Crystal; System; Method; Remark; Shortest N-W bond length between adsorbate and surface [Å]
SiH(NMe2)3 adsorbed on W(110), with half a layer of O in threefold hollows (2×1); coverage 0.88 per nm², intact; rev-vdW-DF2; at best metastable, as a reacted form is lower in r2SCAN+rVV10; 2.30
NH2/WC(0001) (W-terminated, clean); coverage 1.14 per nm², intact; RPBE; at best metastable, as a reacted form is lower in r2SCAN+rVV10; 2.16